Calculated properties

We ran PBEsol on r2SCAN geometries on beryllium impurity atoms dissolved in Ta (#229) (remark: the same calculation in r2SCAN missed its lab check) and found that its equilibrium Ea for interstitial diffusion, from the ground-state site is 1.90 eV.